First-principles data

cubic rubidium aluminate (space group Fd-3m)
functional: DFT-HSE06
calculated minimum direct band gap: 5.09 eV
calculated SOC-corrected band gap: 5.09 eV

CaTi2WO8 (space group C2/m)
functional: DFT-HSE06
calculated minimum direct band gap: 3.64 eV
calculated SOC-corrected band gap: 3.41 eV
calculated spin-orbit-corrected direct band-gap energy: 3.63 eV

orthorhombic ordered Hg0.5Zn0.5Te (space group Pmc21)
functional: DFT-HSE06
calculated minimum direct band gap: 1.00 eV
calculated SOC-corrected band gap: 0.73 eV
calculated spin-orbit-corrected direct band-gap energy: 0.73 eV

monoclinic Y7LaO12 (space group C2/c)
functional: GW (G₀W₀@r2SCAN)
calculated minimum direct band gap: 6.09 eV
VBM quasiparticle weight Z: 0.77
quasi-particle pole strength at the conduction band bottom: 0.84
calculated SOC-corrected band gap: 6.01 eV
calculated spin-orbit-corrected direct band-gap energy: 6.07 eV